Simulation summary

According to r²SCAN+rVV10, a single Rh adatom at a B step (with a triangular microfacet), with Co in every second site of its edge, of Rh(111) (remark: the added element's arrangement is assumed) has an adsorption energy difference between the foot of the step and the terrace (step minus terrace, negative if the step is favored) of -0.889 eV.